First-principles data

With HISS, we obtain for a Si vacancy with added 3 H near the interface of SiO2 on the polar faces of 4H-SiC (0.7 Å into the 4H-SiC from interface 1, the Si face, (0001), of 4H-SiC against SiO2) (remark: one site in one model; one charge is only metastable; the passivant doesn't stay bonded at the defect; the defect moves or rebonds away from this site; includes a wider rearrangement of the stack; its rebonding leaves an atom further out short of a bond; its depth differs with its charge; the same calculation in HSE06 missed its lab check) a transition level above valence band of 4H-SiC (+5/+4) of -0.20 eV and a transition level above valence band of 4H-SiC (+3/+1) of -0.56 eV.

Calculations on an O atom (bonded to 2 In and 1 Ga; to 2 In and 2 Ga without the defect; 3.04 Å from the defect) at interstitial H (charge +1; as a hydroxyl; nearest metals In at 2.6 Å, In at 2.7 Å, In at 2.7 Å, Zn at 2.9 Å and Ga at 2.9 Å) in amorphous 5:1:6 indium-gallium-zinc oxide with LAK on r²SCAN geometries (remark: such values missed their lab check; a learned potential made the glass; includes a lasting rearrangement of the glass) yield a quadrupole coupling C_Q of ¹⁷O of 3.20 MHz.

Calculations on Cl_C at a 30° C-core Shockley partial on the (0001) basal plane of hexagonal CSi (space group P63mc, No. 186) (4H polytype, Burgers vector 1/3⟨1-100⟩, line along ⟨11-20⟩, glide plane (0001), core structure: glide set, with its core atoms paired along the line, one defect per 12.3 Å of line) with HSE06 on r²SCAN geometries (remark: the same calculation in r2SCAN missed its lab check in Si) yield a binding energy to the dislocation (positive if they attract, Fermi level 0.46 eV above the valence band) of 1.82 eV and a binding energy to the dislocation (positive if they attract, Fermi level 2.39 eV above the valence band) of 4.48 eV.

With optB86b-vdW on r²SCAN geometries, we obtain for Au migration by the vacancy mechanism in TiSi (space group Pnma) (on Si's site, paired with a vacancy of Si, axes b < c < a) (remark: not checked against measurements; activation energies built on it missed their lab check) a migration barrier (along [100]) of 2.92 eV, a upper bound on the migration barrier (in all three dimensions) of 3.06 eV and a top of the highest hop in which the guest moves (above the lowest guest-vacancy pair) of 2.47 eV.

With rev-vdW-DF2, we obtain for the band of the rock of CH3 bonded to N (the 2nd highest in wavenumber of 3 such; one mode per cell) at the reacting site after the step SiMe3(NMe2) → SiMe3* + NMe2* on pristine Cu(111) (0.9 nm² supercell) (remark: such values missed their lab check in r2SCAN+rVV10; the product may have lower forms) a harmonic wavenumber of 1092 cm-1.

With HSE06 on r²SCAN geometries, we obtain for an extra Ti atom in amorphous La2O3 (charge +4, Fermi level at mid-gap, mean over cells' lowest sites) (remark: not checked against measurements; a learned potential made the glass; the glass settled further in some cells; this method may prefer other sites) a solution energy (against a free Ti atom) of -10.54 eV.

With DFT-HSE06, we obtain for substitutional carbon on the oxygen site with additional hydrogen in the vicinity of the amorphous Al2O3/bixbyite In2O3(001) interface (in the bixbyite In2O3 region, d = 6.2 Å from interface 1) (remark: one site in one model; the defect moves or rebonds away from this site; an unsure charge correction; the passivant doesn't stay bonded at the defect; includes a wider rearrangement of the stack; its depth differs with its charge; not checked against measurements) a binding energy (positive if bound) relative to a free H atom (charge +5 before and after) of 3.12 eV.

Calculations on an O atom (bonded to 3 Ga at 1.83 to 2.09 Å) in amorphous gallium-zinc oxide (5:1 Ga:Zn) (pristine structure from quench run 8) with r²SCAN with semicore states (remark: such values missed their lab check; a learned potential made the glass) yield a quadrupole coupling C_Q of ¹⁷O of 4.95 MHz.

Calculations on an O vacancy with added NH near the interface of amorphous La2O3 on amorphous SiO2 (within non-crystalline La2O3, 1.8 Å from interface no. 1) with DFT-HSE06 (remark: one site in one model) yield a net spin moment (charge state +1) of 1 μB and a largest Hirshfeld spin of one atom, on N (charge state +1) of 0.74 μB.

Calculations on Ag diffusion by exchange with a vacancy in cubic CNb (space group Fm-3m, No. 225) (on the Nb sublattice, in a pair with one Nb vacancy) with PBEsol on r²SCAN geometries (remark: not checked against measurements; the ideal crystal is unstable in this method; the host rearranges differently round the pair and the lone vacancy) yield a solute-vacancy binding energy (positive if they attract) of 0.55 eV.

Calculations on CoH(PF3)4(g) + Si2Cl6(g) + 5/2 H2(g) → CoSi2(s) + 4 PF3(g) + 6 HCl(g) with ωB97M-V with measured sublimation enthalpies and rev-vdW-DF2's formation energy of the solid (remark: this method missed its lab check) yield a reaction enthalpy at 298 K of 3.77 eV.

With ωB97M-V/SMD//B3LYP-D4, we obtain for the oxidation of the Ge–Sn bond in the GeSn cluster model GeH2(OH)-SnH3 by H2O2 in aqueous solution (multistep oxidation in 1 M etchant with 3 extra explicit solvent waters) (remark: this method missed its lab check) an electronic energy of the reactant complex relative to the separated reactants of -35.6 kJ/mol, an electronic energy of the first transition state relative to the separated reactants (Ge-O forms and 2 H transfers) of 42.9 kJ/mol, an electronic energy of the intermediate relative to the separated reactants (adduct) of 40.9 kJ/mol, an electronic energy of the second transition state relative to the separated reactants (Sn-O forms, Ge-Sn breaks and O-O breaks) of 88.7 kJ/mol and an electronic energy of the product complex relative to the separated reactants of -406.1 kJ/mol.

Calculations on the elementary step AlBr2Cl* → AlBr2* + Cl* on D0₂₃-type ZrAl3(110) with Al termination with harmonic transition-state theory on RPBE//rev-vdW-DF2 yield a log10 of the forward rate constant in s⁻¹ (200 °C) of 11.9, a log10 of the forward rate constant in s⁻¹ (300 °C) of 12.1, a log10 of the forward rate constant in s⁻¹ (400 °C) of 12.2, a log10 of the backward rate constant in s⁻¹ (300 °C, per site at unit coverages) of 10.4 and a log10 of the reaction probability per collision from the gas (300 °C) of 0.0.

With DFT-r2SCAN, we obtain for an O atom (bonded to 2 In and 2 Zn; 3.91 Å from the defect) at an O vacancy (charge 0; the missing O was bonded to 3 In; nearest metals In at 1.9 Å, In at 2.0 Å, In at 2.5 Å, Zn at 3.0 Å and Zn at 3.1 Å) in amorphous indium-zinc oxide (2:1 In:Zn) (remark: not checked against measurements; a learned potential made the glass; with the core hole its sign may differ) an initial-state O 1s binding-energy shift (relative to its element's mean in the defect-free film) of 0.28 eV and an initial-state O 1s binding-energy shift (relative to the same atom without the defect) of 0.05 eV.

With DFT-HSE06, we obtain for V_N with H added near the fully strained Al0.25Ga0.75N/GaN(0001) interface (1.0 Å into the Al0.25Ga0.75N from interface 1, the Ga face, (0001), of GaN against Al0.25Ga0.75N) (remark: one site in one model) a net spin moment (charge state +1) of 1 μB, a length of the H atom's shortest bond, to Ga (charge state +1) of 1.773 Å, an intrinsic atomic orbital (IAO) charge of the H atom (charge state +1) of -0.14 e and a largest Hirshfeld spin of one atom, on Ga (charge state +1) of 0.22 μB.

With HSE06 on r²SCAN geometries, we obtain for an In atom (bonded to 6 O; 2.69 Å from the defect) at interstitial H (charge +1; as a hydroxyl; nearest metals Zn at 2.4 Å, Zn at 2.5 Å, Zn at 2.6 Å, Zn at 2.7 Å and In at 2.7 Å) in amorphous indium-zinc oxide (1:2 In:Zn) (remark: such values missed their lab check, which had only other elements; a learned potential made the glass) a quadrupole coupling C_Q of ¹¹⁵In of -196 MHz.